At the PET-MAD-S 1.6 (machine-learned potential) level, As2NbP4Ta5 in P1 shows a shear modulus (Hill average) of 102.5 GPa, a Young's modulus (Hill average) of 256.0 GPa, a highest zone-centre vibration of the computed cell of 387.3 cm⁻¹, an energy of mixing from Nb3AsP2 and Ta3AsP2 in the Fdd2 structure of -0.183 meV/atom, a Poisson's ratio (Hill average) of 0.249 and a longitudinal speed of sound in a polycrystal of 5.329 km/s.
According to PET-MAD-S 1.6 (machine-learned potential), Cs3KAu2AsP in Pm has a shear modulus (Hill average) of 7.24 GPa, a Young's modulus (Hill average) of 19.29 GPa, a highest zone-centre vibration of the computed cell of 284.3 cm⁻¹, a Poisson's ratio (Hill average) of 0.332, a longitudinal speed of sound in a polycrystal of 2.260 km/s and a transverse speed of sound in a polycrystal of 1.133 km/s.
In experiments on Ta2O5 (amorphous), the Young's modulus is 140 GPa (film). In experiments on Ta2O5 (phase not stated), the shear modulus is 58 GPa (effective C44 of textured sputtered film, surface acoustic waves), the Poisson's ratio is 0.23 (deposited film), the longitudinal speed of sound is 4.8 km/s (textured sputtered film, surface acoustic waves) and the transverse speed of sound is 2.6 km/s (textured polycrystalline sputtered film). According to DFT-PBEsol, ditantalum pentoxide in Cmmm (under 4.5 GPa pressure) has a shear modulus (Hill average) of 68.86 GPa, a Young's modulus (Hill average) of 189.2 GPa, a Poisson's ratio (Hill average) of 0.374, a longitudinal speed of sound in a polycrystal of 6.646 km/s and a transverse speed of sound in a polycrystal of 2.985 km/s.
At the GFN1-xTB (tight binding) level, Al2As2Ga2PSb in P1 shows a shear modulus (Hill average) of 28.65 GPa, a Young's modulus (Hill average) of 74.79 GPa, a highest zone-centre vibration of the computed cell of 388.7 cm⁻¹, an energy of mixing from Ga4PAs2Sb and Al4PAs2Sb in the I-4 structure of -35.51 meV/atom, a Poisson's ratio (Hill average) of 0.305 and a Vickers hardness (empirical estimate) of 4.326 GPa.